At the optB88-vdW//rev-vdW-DF2 level, H atom adsorbed on Mo(110) at a C6H6 precoverage of 2.3 nm⁻² (cell cross-section 1.75 nm^2) (remark: the same calculation in rev-vdW-DF2 missed its lab check on clean surfaces; the clean surface's cell may differ in width) shows a ΔΔE_ads vs. clean surface (positive = weaker binding) of 0.02 eV.
At the rev-vdW-DF2 level, COOH adsorbed on Ru(0001) precovered with 1.9 (EtCp) per nm² (1.59 nm² cell) (remark: this method missed its lab check on clean surfaces; the clean surface's cell may differ in width) shows a ΔΔE_ads vs. clean surface (positive = weaker binding) of 0.01 eV.